Calculated properties

## wurtzite GaN (space group P63mc), Be on Ga's site next to O on N's site, charge 0
r²SCAN results
remark: such values missed their lab check, which had only other elements
initial-state Ga 2p core-level shift (CLS) in binding energy vs. pristine bulk, mean over 2 atoms 2.5 Å from the defect centre: 0.28 eV
initial-state ΔBE(Ga 2p) vs. defect-free crystal (single atom at r = 2.6 Å from defect center): 0.27 eV
initial-state ΔBE(Ga 2p) vs. defect-free crystal (single atom at r = 3.2 Å from defect center): -0.06 eV
initial-state Ga 2p core-level shift (CLS) in binding energy vs. pristine bulk, mean over 3 atoms 3.9 Å from the defect centre: -0.07 eV